Calculated properties

Q: What does r²SCAN+U, with Eu²⁺ and U = 5 eV give for EuGeO4H2 (I-42d)?
A: The r2SCAN+U energy of the lowest unoccupied 4f state is 13.7 eV and the position of the highest occupied 4f level (r2SCAN+U) is 3.0 eV.

Q: What does r²SCAN+U, with Eu²⁺ and U = 5 eV give for EuAlO(BO3) (P-6)?
A: The r2SCAN+U energy of the lowest unoccupied 4f state is 12.5 eV and the position of the highest occupied 4f level (r2SCAN+U) is 1.9 eV.

Task: estimate the r²SCAN+U, with Eu²⁺ and U = 5 eV result for Eu(HF2)F (P4/nmm).
Answer: r2SCAN+U energy of the lowest unoccupied 4f state 15.6 eV and position of the highest occupied 4f level (r2SCAN+U) 4.8 eV

Q: What does r²SCAN+U, with Eu²⁺ and U = 5 eV give for EuHf(BO3)2 (R-3)?
A: The r2SCAN+U energy of the lowest unoccupied 4f state is 13.1 eV and the position of the highest occupied 4f level (r2SCAN+U) is 2.4 eV.